Simulation summary

orthorhombic BaTiO3(010) covered by SrF2(110) by r2SCAN+rVV10 with HSE06 band edges → valence band lineup (SrF2 measured from BaTiO3) -3.06 eV, conduction band lineup (SrF2 measured from BaTiO3) 2.49 eV
Ta on CdSe(10-10) by r2SCAN with HSE06 band edges (remark: this method failed a lab check: a barrier's change between two contacts on one III–V crystal; this method failed a lab check: a barrier's change between two nitrides or other such compounds on Si or Ge) → n-SBH -0.451 eV, p-SBH 1.87 eV